DFT results

When SrAs (Pbca) is calculated with r2SCAN+rVV10, the average atomic basin volume of strontium from Bader analysis is 21.1 Å3 and the average atomic basin volume of arsenic from Bader analysis is 39.1 Å3. When Ta5Cu4Si4 (I4/m) is calculated with r2SCAN, the average atomic basin volume of tantalum from Bader analysis is 14.9 Å3, the average atomic basin volume of copper from Bader analysis is 12.0 Å3 and the average atomic basin volume of silicon from Bader analysis is 15.3 Å3. When KTlCoI₄ (P2₁/m) is calculated with r2SCAN+U+rVV10, the average atomic basin volume of potassium from Bader analysis is 22.8 Å3, the average atomic basin volume of thallium from Bader analysis is 33.4 Å3, the average atomic basin volume of cobalt from Bader analysis is 15.2 Å3 and the average atomic basin volume of iodine from Bader analysis is 50.7 Å3. We ran r2SCAN on YNi6Ga6 (Immm) and found that its average atomic basin volume of yttrium from Bader analysis is 14.0 Å3, its average atomic basin volume of nickel from Bader analysis is 12.7 Å3 and its average atomic basin volume of gallium from Bader analysis is 14.0 Å3. We ran r2SCAN on CaFeRhAs₂ (I4̄m2) and found that its average atomic basin volume of calcium from Bader analysis is 13.9 Å3, its average atomic basin volume of iron from Bader analysis is 13.0 Å3, its average atomic basin volume of rhodium from Bader analysis is 19.4 Å3 and its average atomic basin volume of arsenic from Bader analysis is 22.0 Å3. When Ga2AlCrSe6 (C2/c) is calculated with r2SCAN, the average atomic basin volume of gallium from Bader analysis is 14.5 Å3, the average atomic basin volume of aluminum from Bader analysis is 5.6 Å3, the average atomic basin volume of chromium from Bader analysis is 11.1 Å3 and the average atomic basin volume of selenium from Bader analysis is 29.5 Å3. When P₄O₆S (P2₁/c) is calculated with r2SCAN+rVV10, the average atomic basin volume of phosphorus from Bader analysis is 11.7 Å3, the average atomic basin volume of oxygen from Bader analysis is 15.5 Å3 and the average atomic basin volume of sulfur from Bader analysis is 32.7 Å3. When LaAg₆Si₂ (P4/mmm) is calculated with r2SCAN, the average atomic basin volume of lanthanum from Bader analysis is 21.7 Å3, the average atomic basin volume of silver from Bader analysis is 18.3 Å3 and the average atomic basin volume of silicon from Bader analysis is 18.4 Å3. We ran r2SCAN on Zr3NiRhPdAl3 (P-6) and found that its average atomic basin volume of zirconium from Bader analysis is 14.2 Å3, its average atomic basin volume of nickel from Bader analysis is 24.6 Å3, its average atomic basin volume of rhodium from Bader analysis is 25.4 Å3, its average atomic basin volume of palladium from Bader analysis is 25.4 Å3 and its average atomic basin volume of aluminum from Bader analysis is 11.4 Å3. When La4Rh12B3As (Im-3m) is calculated with r2SCAN, the average atomic basin volume of lanthanum from Bader analysis is 18.9 Å3, the average atomic basin volume of rhodium from Bader analysis is 18.2 Å3, the average atomic basin volume of boron from Bader analysis is 6.8 Å3 and the average atomic basin volume of arsenic from Bader analysis is 14.1 Å3. When Rb3HCl2 (P-3m1) is calculated with r2SCAN+rVV10, the average atomic basin volume of rubidium from Bader analysis is 30.1 Å3, the average atomic basin volume of hydrogen from Bader analysis is 23.4 Å3 and the average atomic basin volume of chlorine from Bader analysis is 39.3 Å3. We ran r2SCAN+U on Ni₂P₂O₇ (C2/m) and found that its average atomic basin volume of nickel from Bader analysis is 9.5 Å3, its average atomic basin volume of phosphorus from Bader analysis is 2.6 Å3 and its average atomic basin volume of oxygen from Bader analysis is 13.1 Å3. We ran r2SCAN on CuF (I41/amd) and found that its average atomic basin volume of copper from Bader analysis is 13.5 Å3 and its average atomic basin volume of fluorine from Bader analysis is 14.1 Å3. When Tl₅ScS₄ (C2/m) is calculated with r2SCAN+rVV10, the average atomic basin volume of thallium from Bader analysis is 30.6 Å3, the average atomic basin volume of scandium from Bader analysis is 10.5 Å3 and the average atomic basin volume of sulfur from Bader analysis is 26.7 Å3. When MnAu₆Zn₂ (C2/c) is calculated with r2SCAN, the average atomic basin volume of manganese from Bader analysis is 11.2 Å3, the average atomic basin volume of gold from Bader analysis is 19.4 Å3 and the average atomic basin volume of zinc from Bader analysis is 11.5 Å3. When ScAu₂ (I4/mmm) is calculated with r2SCAN, the average atomic basin volume of scandium from Bader analysis is 10.3 Å3 and the average atomic basin volume of gold from Bader analysis is 22.3 Å3. We ran r2SCAN on Lu₂Mn₁₂P₇ (P6̄) and found that its average atomic basin volume of lutetium from Bader analysis is 13.6 Å3, its average atomic basin volume of manganese from Bader analysis is 11.3 Å3 and its average atomic basin volume of phosphorus from Bader analysis is 18.0 Å3. When TiPdZn₆ (Amm2) is calculated with r2SCAN, the average atomic basin volume of titanium from Bader analysis is 11.2 Å3, the average atomic basin volume of palladium from Bader analysis is 18.0 Å3 and the average atomic basin volume of zinc from Bader analysis is 14.2 Å3. When CoMoSeO₆ (P2₁2₁2) is calculated with r2SCAN+U+rVV10, the average atomic basin volume of cobalt from Bader analysis is 9.3 Å3, the average atomic basin volume of molybdenum from Bader analysis is 10.1 Å3, the average atomic basin volume of selenium from Bader analysis is 12.1 Å3 and the average atomic basin volume of oxygen from Bader analysis is 13.0 Å3. We ran r2SCAN on NaLi₂AsS₄ (I4̄2m) and found that its average atomic basin volume of sodium from Bader analysis is 10.4 Å3, its average atomic basin volume of lithium from Bader analysis is 3.8 Å3, its average atomic basin volume of arsenic from Bader analysis is 13.9 Å3 and its average atomic basin volume of sulfur from Bader analysis is 34.1 Å3. When KIn(TeO₃)₂ (Pnma) is calculated with r2SCAN, the average atomic basin volume of potassium from Bader analysis is 19.0 Å3, the average atomic basin volume of indium from Bader analysis is 11.6 Å3, the average atomic basin volume of tellurium from Bader analysis is 19.9 Å3 and the average atomic basin volume of oxygen from Bader analysis is 15.4 Å3. When CuNiRhS4 (Imma) is calculated with r2SCAN, the average atomic basin volume of copper from Bader analysis is 13.7 Å3, the average atomic basin volume of nickel from Bader analysis is 9.3 Å3, the average atomic basin volume of rhodium from Bader analysis is 13.5 Å3 and the average atomic basin volume of sulfur from Bader analysis is 19.2 Å3. When FeCuAl₂ (P4/mmm) is calculated with r2SCAN, the average atomic basin volume of iron from Bader analysis is 18.4 Å3, the average atomic basin volume of copper from Bader analysis is 17.2 Å3 and the average atomic basin volume of aluminum from Bader analysis is 7.3 Å3. We ran r2SCAN on PbZrO₃ (Amm2) and found that its average atomic basin volume of lead from Bader analysis is 21.7 Å3, its average atomic basin volume of zirconium from Bader analysis is 10.1 Å3 and its average atomic basin volume of oxygen from Bader analysis is 13.9 Å3.